hexagonal Co$_{3}$Pd$_{3}$GeSi$_{2}$ [No. 174]; PBEsol; magnetic moment: 0.2 μB/atom
orthorhombic SnZnY [No. 74]; PBEsol; volume: 21 Å³/atom